Q: What does RPBE give for a single Co adatom at an A step (with a square microfacet) of Ni(111)?
A: The nearest-neighbor Ni distance at the step foot is 2.33 Å, the atoms-in-molecules (Bader) charge at the step foot is 0.17 e and the magnitude of the Hirshfeld-partitioned spin moment at the step foot is 2.12 Bohr magnetons.

Q: What does r2SCAN+rVV10//rev-vdW-DF2 give for CCHCHC(ads) → CHCHC(ads) + C(ads) on Mo(321) (remark: the same calculation in rev-vdW-DF2 missed its lab check)?
A: The activation energy from the adsorbed reactant is 0.83 eV.

Task: estimate the ωB97M-V//ωB97X-D3(BJ) result for the electron-induced dipolar dissociation of gaseous V(CF3)Cl3 into Cl⁻ and rearranged V(CF3)Cl2⁺ (remark: not checked against measurements).
Answer: thermochemical threshold Eth(0 K) 7.66 eV

Task: estimate the r2SCAN meta-GGA result for aluminum interstitial in amorphous Si4O5N2 (charge 0, mean over cells) (remark: a learned potential made the glass; charge or spin leaves the guest in some cells).
Answer: Bader net charge qB of Al at the top of the migration barrier 1.48 e, total magnetisation at the diffusion saddle point 1 Bohr magnetons, dNN(Al) at the migration transition state 2.01 Å and strain energy of the glass at the transition state of migration 6.01 eV